We ran mTASK on the rhodium tin telluride RhSnTe (P21/c, #14) and found that its median optical transition energy E_med is 2.565 eV.
When the zinc lanthanum bismuth oxide Zn2LaBiO6 (R-3, #148) is calculated with MACE-MPA-0+D3(BJ) (machine-learned potential) (remark: without LO-TO splitting), the highest phonon wavenumber at q = 0 (without LO–TO splitting) is 606 cm-1.
We ran r2SCAN on BaSbAsO6 (P312) and found that its elastic modulus C33 is 132.5 GPa, its elastic modulus C44 is 38.34 GPa, its ν (Hill average) is 0.301, its isotropic aggregate V_P is 5.694 km/s, its polycrystalline transverse sound velocity is 3.036 km/s and its Debye temperature from elastic wave velocities is 412.4 K.
We ran r2SCAN-L on Bi3S3Te2 (I4/mmm, #139) (remark: doubtful: it includes the strain energy of another functional's geometry) and found that its ΔE_f is -0.06 eV atom⁻¹.
When CoPt2Pd intermetallic (P4/mmm, #123) (parallel magnetic moments) is calculated with LDA, the net spin moment is 0.67 μ_B/atom.
We ran PBEsol on In3GaAl3P7 (R3m) and found that its ΔE_f is -0.36 eV atom⁻¹.
When Ga4BNP4 (R3m, #160) is calculated with HSE06, the calculated smallest valence-to-conduction band gap at the same k-point is 0.568 eV.
We ran WC on MgZn3Hf4N8 (C2) and found that its calculated electronic band gap is 2.24 eV.